First-principles data

HSE06+D3 gives W4Sb3As3Se8 (P3) a formation enthalpy of -0.35 eV atom⁻¹.
DD-r2SCANH with spin-orbit coupling predicts that GeTeSe (I212121) has a smallest vertical gap relative to the band gap Eg, both from DD-r2SCANH of 0.34 eV.
r2SCAN+U+rVV10 gives Ni3(Se2O7)(SeO4)2 (Cmcm) a volumetric mass density of 4.43 g/cm^3 and an energy relative to competing phases of 28 meV atom⁻¹.
DFT-r2SCAN predicts that ZrTa2AgN (P4/nmm) (spin-unpolarized) has a volumetric mass density of 12.15 g/cm^3, an E_coh of 6.47 eV atom⁻¹ and a total DOS at the Fermi energy of 0.607 per eV per atom.